Calculated properties

With binary-encounter-Bethe (BEB) theory on G0W0 levels//ωB97X-D3(BJ), we obtain for gaseous MoO2Cl(OMe) (name: chloro(methoxo)dioxomolybdenum) (remark: not checked against measurements) a peak total electron-impact ionization cross section of 14.9 Å² and an electron energy at the peak of the ionization cross section of 86 eV.
Calculations on gaseous SbH2(OtBu) (name: (tert-butoxo)dihydridoantimony) with binary-encounter-Bethe (BEB) theory on G0W0 levels//ωB97X-D3(BJ) (remark: this method missed its lab check) yield a peak total electron-impact ionization cross section of 18.8 Å².
With binary-encounter-Bethe (BEB) theory on G0W0 levels//ωB97X-D3(BJ), we obtain for gaseous SiH3(SH) (name: (sulfanyl)silane) (remark: this method missed its lab check) a peak total electron-impact ionization cross section of 8.82 Å².
With binary-encounter-Bethe (BEB) theory on G0W0 levels//ωB97X-D3(BJ), we obtain for gaseous iBu (name: isobutyl radical) (remark: this method missed its lab check) a peak total electron-impact ionization cross section of 11.9 Å².
With binary-encounter-Bethe (BEB) theory on G0W0 levels//ωB97X-D3(BJ), we obtain for gaseous C2F5Cl (name: chloropentafluoroethane) (remark: this method missed its lab check) a peak total electron-impact ionization cross section of 11.4 Å².
Calculations on gaseous SnH(OMe)2 (name: hydridodimethoxotin) with binary-encounter-Bethe (BEB) theory on G0W0 levels//ωB97X-D3(BJ) (remark: this method missed its lab check) yield a peak total electron-impact ionization cross section of 14.2 Å².
With binary-encounter-Bethe (BEB) theory on G0W0 levels//ωB97X-D3(BJ), we obtain for gaseous SiOF (name: fluorooxosilicon) (remark: this method missed its lab check) a peak total electron-impact ionization cross section of 5.52 Å².
With binary-encounter-Bethe (BEB) theory on Hartree-Fock orbitals with an ωB97M-V threshold, we obtain for gaseous SF2Br (name: bromodifluorosulfur) (remark: this method missed its lab check) a peak total electron-impact ionization cross section of 8.05 Å².
With binary-encounter-Bethe (BEB) theory on G0W0 levels//ωB97X-D3(BJ), we obtain for gaseous OsBr3 (name: osmium tribromide) (remark: not checked against measurements) a peak total electron-impact ionization cross section of 18.8 Å² and an electron energy at the peak of the ionization cross section of 63 eV.
Calculations on gaseous BrNO (name: nitrosyl bromide) with binary-encounter-Bethe (BEB) theory on G0W0 levels//ωB97X-D3(BJ) (remark: this method missed its lab check) yield a peak total electron-impact ionization cross section of 7.43 Å².
With binary-encounter-Bethe (BEB) theory on Hartree-Fock orbitals with an ωB97M-V threshold, we obtain for gaseous GaMe2(iBu) (name: isobutyldimethylgallium) (remark: this method missed its lab check) a peak total electron-impact ionization cross section of 19.8 Å².
Calculations on gaseous ZnCl2(AsH3) (name: (arsine)dichlorozinc) with binary-encounter-Bethe (BEB) theory on Hartree-Fock orbitals with an ωB97M-V threshold (remark: this method missed its lab check) yield a peak total electron-impact ionization cross section of 13.7 Å².
With binary-encounter-Bethe (BEB) theory on G0W0 levels//ωB97X-D3(BJ), we obtain for gaseous B(NH2)3 (name: triaminoborane) (remark: this method missed its lab check) a peak total electron-impact ionization cross section of 10.5 Å².
With binary-encounter-Bethe (BEB) theory on G0W0 levels//ωB97X-D3(BJ), we obtain for gaseous Mo(C4H6) (name: (butadiene)molybdenum) (remark: not checked against measurements; a ground state's spin is unsure) a peak total electron-impact ionization cross section of 20.1 Å² and an electron energy at the peak of the ionization cross section of 63 eV.
With binary-encounter-Bethe (BEB) theory on Hartree-Fock orbitals with an ωB97M-V threshold, we obtain for gaseous AlCl(SH) (name: chloro(sulfanyl)aluminium) (remark: this method missed its lab check) a peak total electron-impact ionization cross section of 10.3 Å².
With binary-encounter-Bethe (BEB) theory on G0W0 levels//ωB97X-D3(BJ), we obtain for gaseous SiCl2(NiPr2) (name: dichloro(diisopropylamido)silicon) (remark: this method missed its lab check) a peak total electron-impact ionization cross section of 29.7 Å².
With binary-encounter-Bethe (BEB) theory on G0W0 levels//ωB97X-D3(BJ), we obtain for gaseous PO (name: phosphorus monoxide) (remark: this method missed its lab check) a peak total electron-impact ionization cross section of 4.82 Å².
Calculations on gaseous TaCl4(Me-amd) (name: tetrachloro(N,N'-dimethylacetamidinato)tantalum) with binary-encounter-Bethe (BEB) theory on G0W0 levels//ωB97X-D3(BJ) (remark: not checked against measurements) yield a peak total electron-impact ionization cross section of 33.8 Å² and an electron energy at the peak of the ionization cross section of 71 eV.
With binary-encounter-Bethe (BEB) theory on G0W0 levels//ωB97X-D3(BJ), we obtain for gaseous SnMe2Et (name: ethyldimethyltin) (remark: this method missed its lab check) a peak total electron-impact ionization cross section of 17.6 Å².
Calculations on gaseous ZnCp2 (name: bis(cyclopentadienyl)zinc) with binary-encounter-Bethe (BEB) theory on G0W0 levels//ωB97X-D3(BJ) (remark: this method missed its lab check) yield a peak total electron-impact ionization cross section of 26.7 Å².
Calculations on gaseous SnFBr (name: bromofluorotin) with binary-encounter-Bethe (BEB) theory on G0W0 levels//ωB97X-D3(BJ) (remark: this method missed its lab check) yield a peak total electron-impact ionization cross section of 9.26 Å².
With binary-encounter-Bethe (BEB) theory on Hartree-Fock orbitals with an ωB97M-V threshold, we obtain for gaseous SnMe3(NHMe) (name: trimethyl(methylamido)tin) (remark: this method missed its lab check) a peak total electron-impact ionization cross section of 18.2 Å².
With binary-encounter-Bethe (BEB) theory on G0W0 levels//ωB97X-D3(BJ), we obtain for gaseous TiMeF (name: fluoro(methyl)titanium) (remark: not checked against measurements) a peak total electron-impact ionization cross section of 8.93 Å² and an electron energy at the peak of the ionization cross section of 80 eV.
Calculations on gaseous Ga(allyl)Me (name: (allyl)(methyl)gallium) with binary-encounter-Bethe (BEB) theory on Hartree-Fock orbitals with an ωB97M-V threshold (remark: this method missed its lab check) yield a peak total electron-impact ionization cross section of 13.9 Å².
Calculations on gaseous GeCl2Br (name: bromodichlorogermyl radical) with binary-encounter-Bethe (BEB) theory on G0W0 levels//ωB97X-D3(BJ) (remark: this method missed its lab check) yield a peak total electron-impact ionization cross section of 14.3 Å².
Calculations on gaseous MgH(iPr) (name: hydrido(isopropyl)magnesium) with binary-encounter-Bethe (BEB) theory on Hartree-Fock orbitals with an ωB97M-V threshold (remark: this method missed its lab check) yield a peak total electron-impact ionization cross section of 12.1 Å².
With binary-encounter-Bethe (BEB) theory on G0W0 levels//ωB97X-D3(BJ), we obtain for gaseous WO2H (name: hydridodioxotungsten) (remark: not checked against measurements) a peak total electron-impact ionization cross section of 8.30 Å² and an electron energy at the peak of the ionization cross section of 84 eV.
Calculations on gaseous AlCl2(OCH2CF3) (name: dichloro(2,2,2-trifluoroethoxo)aluminium) with binary-encounter-Bethe (BEB) theory on Hartree-Fock orbitals with an ωB97M-V threshold (remark: this method missed its lab check) yield a peak total electron-impact ionization cross section of 15.2 Å².
With binary-encounter-Bethe (BEB) theory on G0W0 levels//ωB97X-D3(BJ), we obtain for gaseous ZnMe(hmds) (name: (bis(trimethylsilyl)amido)(methyl)zinc) (remark: this method missed its lab check) a peak total electron-impact ionization cross section of 34.2 Å².
With binary-encounter-Bethe (BEB) theory on G0W0 levels//ωB97X-D3(BJ), we obtain for gaseous Mo(NtBu)2(OH)2 (name: bis(tert-butylimido)dihydroxomolybdenum) (remark: not checked against measurements) a peak total electron-impact ionization cross section of 37.1 Å² and an electron energy at the peak of the ionization cross section of 76 eV.
With binary-encounter-Bethe (BEB) theory on Hartree-Fock orbitals with an ωB97M-V threshold, we obtain for gaseous Sn(SiMe3)Cl3 (name: trichloro(trimethylsilyl)tin) (remark: this method missed its lab check) a peak total electron-impact ionization cross section of 23.7 Å².
Calculations on gaseous ZnEt(OSiMe3) (name: ethyl(trimethylsiloxo)zinc) with binary-encounter-Bethe (BEB) theory on Hartree-Fock orbitals with an ωB97M-V threshold (remark: this method missed its lab check) yield a peak total electron-impact ionization cross section of 21.2 Å².